DFT results

Zr$_3$RuZn$_2$ (space group #123) by DFT (PBEsol) -> energy of formation -0.40 eV per atom
ZrAgGe2 (space group P4/nmm) by SevenNet-l3i5 (machine-learned potential) -> bulk modulus 112 GPa
cinnabar HgTe, +2% (11$\bar{2}$0) biaxial strain by DFT (PBEsol) -> lowest optical phonon at the zone centre (negative if imaginary) 18.71 cm⁻¹
Cd$_6$Se$_5$Te (space group #156) by Stillinger-Weber (force field) -> volume 28.7 Å³ per atom